With PBEsol on HSE06 geometries, we obtain for Sn incorporated on the Ga sublattice next to Cd incorporated on the Ga sublattice (SnGa–CdGa) in wurtzite GaN [P63mc, #186] (charge +1, spin 1/2, about Cs symmetry, nucleus: Ga with 4 N at 1.93 to 1.95 Å, 1.95 Å from the atom with the most spin) a CQ(⁶⁹Ga) of 9.97 MHz and a net unpaired spin inside the atomic Voronoi polyhedron of 0.000 electrons.